LaCu₂As₂ (space group P-3m1, trigonal) | r²SCAN | DOS near EF (about ±0.2 eV): 0.570 states/eV per atom
Ti₃Mo₅ (space group P4/mmm, tetragonal), (110)-plane biaxial strain: +2.4%, cell clamped out of plane | HSE03 | DOS near EF (about ±0.2 eV): 1.011 states/eV per atom | energy relative to the unstrained structure: 21.82 meV/atom | mean in-plane normal stress in the tension-positive convention: 9.069 GPa